First-principles data

Compound; System; Method; Remark; Result
polar orthorhombic (Pca21) Hf0.5Zr0.5O2 with La on 3.12% of the cation sites and F on 1.56% of the anion sites; stress-free, one quasi-random Zr16Hf15LaO63F cell, uniform polarization reversal with the polar and spacer layers swapping roles; r²SCAN+rVV10; "not checked against measurements; another path to the same state is lower"; switching barrier 90.6 meV per formula unit
an O vacancy holding one H in amorphous In-Al-Zn oxide (In:Al:Zn = 3:1:2); mean over sites; DD-PBE0; "a learned potential made the glass; not checked against measurements; leaves out levels buried in the valence band, so may be too shallow; some of its traps are shallow in r2SCAN, and may ionise in a larger cell"; filled Kohn-Sham defect level relative to the conduction band minimum (charge -1) -1.59 eV